DFT results

compound; symmetry; theory; formation energy referenced to the Cmcm phases of ZrSe5 and HfSe5 [meV per atom]
HfZrSe10; Amm2, #38; DFT (LDA); 0.056